Computed values

- trigonal Ba$_{3}$Ru$_{2}$NiO$_{9}$ [P$\bar{3}$m1], Re substitutional on Ru, 1 of 4 replaced: r²SCAN+rVV10 (remark: not the ground state) net spin moment of the cell 11 μB, largest spin moment on one atom 1.708 μB
- trigonal MnS$_{2}$O$_{6}$F$_{2}$ [P$\bar{3}$], neutral interstitial Cu atom, 33-atom supercell: optB88-vdW net spin moment of the cell 14 μB, largest spin moment on one atom 4.499 μB
- tetragonal Sr$_{2}$ZrTiO$_{6}$ [I4/m], neutral Ti on the Sr site, 30-atom supercell: PBEsol (remark: doubtful: the moment doesn't fit the electron count, so bands are partly filled on this k-mesh) net spin moment of the cell 1.875 μB, largest spin moment on one atom 0.811 μB
- triclinic FeCl$_{3}$ [P1], Zn substitutional on Fe (site 1 of 2), 1 of 8 replaced: rVV10 net spin moment of the cell 4.002 μB, largest spin moment on one atom 3.559 μB
- monoclinic In$_{2}$GeSiO$_{7}$ [Cm], neutral Ge vacancy, 44-atom supercell: PBEsol net spin moment of the cell 4 μB, largest spin moment on one atom 1.025 μB
- MgTa2O6 [P42/mnm], Re substituting for Ta, 1 in 8: r²SCAN+rVV10 net spin moment of the cell 2 μB, largest spin moment on one atom 1.095 μB
- cubic Fr$_{2}$KFeF$_{6}$ [Fm$\bar{3}$m], Ca substitutional on K, 1 of 4 replaced: PBEsol net spin moment of the cell 19 μB, largest spin moment on one atom 4.107 μB
- trigonal S8Ta2VW [P3m1, #156], neutral Ta monovacancy (site 2 of 2), 36-atom cell: PBEsol (remark: doubtful) net spin moment of the cell 0.000 μB
- BaSrPt [F-43m], Cu substituting for Pt, 1 in 8: r2SCAN (remark: doubtful) net spin moment of the cell 0.500 μB, largest spin moment on one atom 0.058 μB
- rhombohedral InGa$_{6}$P$_{5}$As$_{2}$ [R3m], neutral P vacancy (site 1 of 5), 42-atom supercell: PBEsol (remark: doubtful) net spin moment of the cell 0.300 μB, largest spin moment on one atom 0.025 μB
- FeNb$_{2}$S$_{6}$, Se substitutional on S (site 1 of 3) in a sheet, 1 of 18 replaced: HSE06 net spin moment of the cell 7.998 μB, largest spin moment on one atom 3.007 μB
- Sc$_{2}$BiSbTe$_{6}$, P substitutional on Te (site 1 of 6) in a sheet, 1 of 12 replaced: PBEsol (remark: doubtful) net spin moment of the cell 0.994 μB
- BaIn2S2Se2 [Cccm], P substituting for S, 1 in 8: SCAN+rVV10 net spin moment of the cell 1 μB, largest spin moment on one atom 0.346 μB
- orthorhombic InGaSe$_{2}$ [Pmma], Pb substitutional on In, 1 of 8 replaced: HSE06+D3(BJ) (remark: doubtful) net spin moment of the cell 0.500 μB, largest spin moment on one atom 0.068 μB
- AgMnBr3 [C2/m], Hg substituting for Ag, 16.7% Hg: r2SCAN net spin moment of the cell 29 μB, largest spin moment on one atom 4.488 μB
- palmierite-type Ba$_{3}$V$_{2}$O$_{8}$, Rb substitutional on Ba (6-fold site), 1 of 6 replaced: r²SCAN+rVV10 net spin moment of the cell 1 μB, largest spin moment on one atom 0.278 μB
- rhombohedral MgCN$_{2}$ [R$\bar{3}$m], As substitutional on C, 1 of 8 replaced: BEEF-vdW net spin moment of the cell 0.999 μB, largest spin moment on one atom 0.225 μB
- monoclinic CdZnS$_{2}$ [Cm], neutral Cd vacancy (site 2 of 2), 32-atom supercell: r²SCAN+rVV10 (remark: doubtful: the moment doesn't fit the electron count, so bands are partly filled on this k-mesh) net spin moment of the cell 1.74 μB, largest spin moment on one atom 0.244 μB
- tetragonal KMnF$_{3}$ [I4/mcm], Cr substitutional on Mn, 1 of 8 replaced: r2SCAN net spin moment of the cell 1 μB, largest spin moment on one atom 4.383 μB
- tetragonal Cs$_{5}$AuO$_{2}$Se [P4/mmm], neutral Se on the Au site, 36-atom supercell: r2SCAN net spin moment of the cell 1 μB, largest spin moment on one atom 0.259 μB
- Ga3Al2N2P3 [Cm], neutral Ga vacancy (site 2 of 3), 30-atom cell: LDA (remark: doubtful) net spin moment of the cell 0.471 μB, largest spin moment on one atom 0.093 μB
- monoclinic ZrVS$_{4}$ [Pc], Bi substitutional on S (site 3 of 4), 1 of 16 replaced: HSE06 net spin moment of the cell 7.003 μB, largest spin moment on one atom 1.833 μB
- TaW2S4Se2, V substituting for Ta in a sheet, 1 in 5: TM (remark: doubtful) net spin moment of the cell 1.327 μB
- orthorhombic CaSc$_{2}$SiN$_{4}$ [Cmcm], neutral Sc vacancy, 48-atom supercell: optB86b-vdW (remark: doubtful: the moment doesn't fit the electron count, so bands are partly filled on this k-mesh) net spin moment of the cell 2.286 μB, largest spin moment on one atom 0.374 μB
- Cu3Au-type Pt$_{3}$In, Fe substitutional on In, 1 of 8 replaced: HISS (remark: doubtful) net spin moment of the cell 11.09 μB
- trigonal In$_{2}$GaAl$_{3}$Sb$_{6}$ [P3m1], neutral In vacancy (site 2 of 2), 36-atom supercell: MVS (remark: doubtful: the moment doesn't fit the electron count, so bands are partly filled on this k-mesh) net spin moment of the cell 1.308 μB, largest spin moment on one atom 0.286 μB
- monoclinic Ga$_{4}$TeSe$_{3}$ [P2$_{1}$/m], neutral Se on the Ga site (site 1 of 4), 32-atom supercell: r²SCAN+D3(BJ) net spin moment of the cell 1 μB, largest spin moment on one atom 0.372 μB
- FeTeO3F [P21/c], neutral O vacancy (site 3 of 3), 48-atom cell: r2SCAN (remark: not the ground state) net spin moment of the cell 38 μB, largest spin moment on one atom 4.054 μB
- tetragonal HgCoC$_{4}$N$_{4}$S$_{4}$ [I$\bar{4}$], B substitutional on C, doped with 25% boron: AM05+U net spin moment of the cell 4 μB, largest spin moment on one atom 2.905 μB
- tetragonal MnNi$_{14}$As [P4/mmm], neutral Ni vacancy (site 5 of 5), 32-atom supercell: HISS net spin moment of the cell 31.8 μB, largest spin moment on one atom 4.252 μB
- 4H-Ge, substitutional vanadium atom (site 2 of 2), 1 of 32 replaced: r²SCAN+rVV10 (remark: doubtful: the moment doesn't fit the electron count, so bands are partly filled on this k-mesh) net spin moment of the cell 2.556 μB, largest spin moment on one atom 2.112 μB
- NbVO5 [Pnma], Ru substituting for Nb, 1 in 4: TM (remark: doubtful: the moment doesn't fit the electron count, so bands are partly filled on this k-mesh) net spin moment of the cell 2.5 μB, largest spin moment on one atom 1.471 μB